Calculated properties

According to DD-RSH-CAM, a substitutional palladium impurity at the tin site (Pd_Sn) in alpha-SnO in P4/nmm (remark: a further charge may be stable; this method missed its lab check) has a highest stable defect charge state of 0.00 e and a minimum stable charge state of -2 e.
At the HISS level, a scandium monovacancy (V_Sc) in C-type Sc2O3 (at the Sc site with 6 O neighbors (average distance 2.12 Å), spin moment 0 μB in the -1 charge state and 1 μB in the -2 charge state, with the -2 charge state in a metastable structure) (remark: one charge is never the lowest (negative U); this method missed its lab check) shows a (-1/-2) defect level above the top of the valence band of 2.52 eV and a (-1/-2) defect level below the bottom of the conduction band of 4.14 eV.
According to LAK on r2SCAN geometries, an O atom (bonded to 3 In and 1 Zn; 3.13 Å from the defect) at an O vacancy holding two H (charge +2; as one H on metal and a hydroxyl; the missing O was bonded to 2 In and 1 Ga; nearest metals Ga at 1.8 Å, In at 2.3 Å, In at 2.4 Å, Zn at 3.4 Å and Zn at 3.7 Å) in amorphous 5:1:6 indium-gallium-zinc oxide (remark: such values missed their lab check; a learned potential made the glass) has a ¹⁷O quadrupole coupling constant (C_Q) of -2.51 MHz.
At the r2SCAN on r2SCAN+rVV10 geometries level, an N atom (bonded to H, C and Si, and to Si of the surface) of intact adsorbed SiH2(NHtBu)2 on clean Si(100)-p(2×2) surface with asymmetric dimers (at a coverage of 0.42/nm²) (remark: at best metastable, as a reacted form is lower) shows a N Bader charge (ground state) of -1.66 e, a Bader charge on N in the core-hole state, including the charge of the hole of -1.47 e and a screening electrons gained by the adsorbate with the core hole (Bader count, which overstates charge transfer) of 0.29.
At the r2SCAN meta-GGA level, a Zn atom (bonded to 4 O at 1.93 to 2.04 Å) in amorphous In-Zn oxide (In:Zn = 1:2) (defect-free, quenched sample 7) (remark: such values missed their lab check; a learned potential made the glass) shows a ⁶⁷Zn NQCC (C_Q) of -17.2 MHz and an electric field gradient asymmetry parameter of 0.62.
At the transition-state theory on ωB97M-V//r2SCAN+rVV10 level, the reaction O-H* + InBr3 → O-InBr2* + HBr (first ligand exchange) on hydroxylated bixbyite In2O3(111) surface with a bridging OH density of 3.4 nm⁻² (1.78 nm² slab cell) (remark: r2SCAN+rVV10 missed its lab check on barriers; the products lie above the transition state; the saddle may be that of another motion) shows a log10 of the surface reaction rate constant in s⁻¹, starting from the adsorbed state, at 100 °C of -12.0, a log10 of the surface reaction rate constant in s⁻¹, starting from the adsorbed state, at 200 °C of -6.5, a log10 of the surface reaction rate constant in s⁻¹, starting from the adsorbed state, at 300 °C of -2.9 and a log10 of the surface reaction rate constant in s⁻¹, starting from the adsorbed state, at 400 °C of -0.3.
At the RPBE//r2SCAN+rVV10 level, the reaction NH3(g) + CH3* → NH2* + CH4(g) (exchange with a surface group; the molecule's H atom bonds to the surface group's C atom, and the rest of the molecule stays on the surface) at a surface Ga atom on otherwise clean GaN(10-10) with one Sc atom in the nearest like top site that isn't bonded to the site (with an H-terminated N neighbour, 1.32 nm² supercell) (remark: not checked against measurements) shows an energy of adsorption before reaction, with negative values for bound states of -0.95 eV, a reaction energy after desorption of the gaseous product, relative to the separated reactants of -1.05 eV, an energy of the adsorbed products relative to the separated reactants, before desorption of -1.00 eV and an energy of desorption of the gaseous product of -0.05 eV.
At the CCSD(T)//ωB97X-D3(BJ) level, the gas-phase dissociation NbF5(NH3) → NbF5 + NH3 (remark: not checked against measurements) shows a BDE(0 K) of 1.23 eV.
According to PBEsol ΔSCF on r2SCAN+rVV10 geometries, a surface Y atom (bonded to 5 O, and to O of the adsorbate; 0.8 Å below the adsorbate-free surface's top heavy atom; one of 2 alike) beside reacted MeOH (split into CH3O (on Y) and H (on O)) on (111)-oriented bixbyite Y2O3 with a bare surface (at a coverage of 0.52/nm²) (remark: its lab check passed, but had no case like this; its calibration, in a metal, may not carry over; other products may be lower; less sure for a transition metal in a compound) has an Y 3d5/2 binding energy (referenced to the vacuum level of the adsorbate-free surface, calibrated to one measured line) of 160.96 eV.
According to r2SCAN+rVV10, an N atom (in Cl3H2NTa; bonded to 2 H and Ta) of the adsorbed product of the step O-TaCl4* + NH3 → O-TaCl3(NH2)* + HCl (earlier: TaCl5 binds at O-H and loses Cl as HCl) on α-cristobalite SiO2 (101) with silanol number αOH = 4.9 nm⁻² (single silanols) (at a coverage of 0.61/nm²) (remark: the product may have lower forms) has a bond distance R(N–H) of 1.01 angstrom, a bond distance R(N–Ta) of 1.93 angstrom and a height z (z = 0 at the top heavy atom of the adsorbate-free surface) of 2.4 angstrom.
At the DD-RSH-CAM level, a substitutional tungsten impurity at the carbon site (W_C) in Si2CN4 in Aea2 shows a nearest-neighbour W–N distance, charge state -2 of 1.76 angstrom, a W displacement from the ideal lattice site, charge state -2 of 1.27 angstrom, a nearest-neighbour W–N distance, charge state -3 of 1.77 angstrom, a W displacement from the ideal lattice site, charge state -3 of 1.22 angstrom, a nearest-neighbour W–N distance, charge state -4 of 1.78 angstrom and a W displacement from the ideal lattice site, charge state -4 of 1.54 angstrom.
At the r2SCAN meta-GGA level, an O atom (bonded to 3 Ga; 2.19 Å from the defect) at an O vacancy with one H 2.9 Å away (charge -1; as H on metal; the missing O was bonded to 3 Ga; the metals nearest to the vacant site are Ga at 1.6 Å, Ga at 1.6 Å, Ga at 2.1 Å, Ga at 3.4 Å and Ga at 3.4 Å) in amorphous ternary oxide containing gallium and zinc in a mole ratio of 5 to 1 (remark: not checked against measurements; a learned potential made the glass; metals trap two of the electrons; without the cell's charged background, about 0.2 eV higher per unit of positive charge; with the core hole its sign may differ) shows a ΔEB(O 1s, initial state) with respect to the pristine-film O average of 0.27 eV and an O 1s binding energy shift in the initial-state approximation, relative to the same atom without the defect of 0.24 eV.
According to HSE06 hybrid DFT, a substitutional silver impurity at the zinc site neighboring a substitutional gallium impurity at the zinc site (Ag_Zn–Ga_Zn) in wurtzite ZnO in P63mc (charge +1, spin 1/2, about C1 symmetry, nucleus: Ag with 4 O at 2.08 to 2.43 Å, part of the defect and with the most spin) has a Voronoi spin population of the atom of 0.443 electrons, a l = 0 projected spin population in the atom's PAW sphere of -0.003 electrons, a site-projected net spin of p character (PAW sphere) of 0.004 electrons and a d contribution to the site's PAW-sphere spin magnetisation of 0.427 electrons.
According to one-shot HSE06 on r2SCAN+rVV10 orbitals and geometries, a free-standing (001) film of 6 cation layers cut from monoclinic (P21/c) ZrO2 (2×1 cell, bare, doped with 1 Hf for Zr per 54 Å² cell, dopants in the second cation layer) (remark: the same calculation in r2SCAN+rVV10 missed its lab check) has a segregation energy from the film's middle (negative if favorable) of -0.023 eV per Hf.
At the r2SCAN meta-GGA level, an O atom (bonded to 3 Ga and 1 Zn; 2.60 Å from the defect) at an O vacancy holding two H (charge +2; as one H on metal and a hydroxyl; the missing O was bonded to 1 In, 1 Ga and 1 Zn; nearest metals Ga at 2.0 Å, In at 2.2 Å, Zn at 2.2 Å, Ga at 3.2 Å and Ga at 3.8 Å) in amorphous 1:4:1 indium-gallium-zinc oxide (remark: such values missed their lab check; a learned potential made the glass) shows a ¹⁷O quadrupole coupling constant (C_Q) of -2.30 MHz and an electric field gradient asymmetry parameter of 0.73.
At the DFT-LDA level, PtSSe(S-Pt-Se)/PtS2 in AbC AbC stacking, PtSSe on top and its atoms listed from the bottom (stacking written from the bottom layer up, anion sites capitalized, lattice mismatch fully accommodated by strain) (remark: not checked against measurements) shows an energy of the valence band top measured from the vacuum level above of -4.859 eV and a CBM vs. vacuum (top surface) of -4.498 eV.
At the HSE06 hybrid DFT level, a substitutional arsenic impurity at the tellurium site (As_Te) in sphalerite ZnTe (defect charge of -1) shows an isotropic on-site force constant of As of 10.7 eV/Å².
According to HISS, Hg on Ge's site in rutile GeO2 in P42/mnm (net spin 2 μB at charge 0 and 1 μB at charge -1) (remark: this method missed its lab check) has an acceptor ionization energy (0/-1) of 2.12 eV and a (0/-1) defect level below the bottom of the conduction band of 2.92 eV.
At the rev-vdW-DF2 level, N2H4 adsorbed on the Mo(321) surface precovered with 3.6 × 10^14 N(CH3)2/cm² (simulation cell of 1.11 nm² in the surface plane) (remark: this method missed its lab check on clean surfaces) shows a surface binding energy of the adsorbate, Eb (negative if bound) of -1.19 eV and a change in adsorption energy relative to the clean surface (positive = weaker binding) of 0.69 eV.
At the PBE0-D3(BJ)/SMD//B3LYP-D4 level, the aqueous cleavage of the Ga-O bond of Ga(OH)F(H2O)-OGa(OH)2(H2O) (a cluster model of Ga2O3) by acid hydrolysis with H3O⁺ (3 further explicit waters, etchant at 1 mol/L, hydrolysis) (remark: this method missed its lab check; the metal has fewer neighbors than in many solids, so may react far more easily than its film; the metal may hold too few waters; ωB97M-V's barriers on metals are below measured ones; forms with a further bridge, which can be much lower, were left out) shows a maximum Gibbs energy rise from the reactants or any minimum to a later transition state at 25 °C of 46.3 kJ/mol and a log10 k (Eyring, per bond, k in s⁻¹, 25 °C, 1 M etchant) of 4.7.
At the LC-ωPBE-D3(BJ)/SMD//B3LYP-D4 level, Hf–O bond cleavage in Hf(OH)F2-OHf(OH)3 (a cluster model of HfO2) by HF2⁻ in aqueous solution (1 M etchant, 3 more waters treated explicitly, bond from the metal to the incoming group forms first) (remark: this method missed its lab check; includes the metal's uptake of water; the metal may hold too few waters; forms with a further bridge, which can be much lower, were left out) shows a Gibbs free energy of the product complex relative to the separated reactants at 25 °C of -180.7 kJ/mol.
According to ωB97M-V/SMD//B3LYP-D4 with 12 explicit outer waters, the aqueous conversion of [VO2(C2H4O2)(H2O)3]⁺ and C2H4O2 into [VO2(C2H4O2)2(H2O)2]⁺ and H2O (ligand, in any protonation state: acetate) (remark: not checked against measurements, and ωB97M-V/SMD's mean absolute error on binding constants is 2.5 log units) has a logarithm of the equilibrium constant (log_10 K) at 25 °C of -2.4 and a standard Gibbs free energy change for the reaction at 25 °C of 13.6 kJ/mol.
According to DFT (PBEsol), polar orthorhombic (Pca21) Hf0.5Zr0.5O2 with Sn on 6.25% of the cation sites ((111) film at +2% biaxial strain, one quasi-random Hf15Zr15Sn2O64 cell, single domain, axis 1 the long one and 3 along the polarization as counted from fluorite) (remark: not checked against measurements) has an elastic tensor component C44 of 80 GPa, an elastic tensor component C55 of 59 GPa and an elastic tensor component C66 of 104 GPa.
At the r2SCAN+rVV10 level, the band of the O-H stretch of weakly hydrogen-bonded OH bonded to two Al (one mode per cell) at the reacting site after the step O-SiMe3* + TiCl4 → O-TiCl3* + SiMe3Cl (earlier: SiMe3(NMe2) binds at O-H and loses NMe2 as HNMe2) on hydroxylated α-Al2O3(0001), with 15.3 bridging OH per nm² (1.4 nm² cell) (remark: such values missed their lab check in r2SCAN+rVV10; the product may have lower forms; rough for a hydrogen-bonded group) shows an anharmonic frequency (Morse estimate) of 3485 cm-1.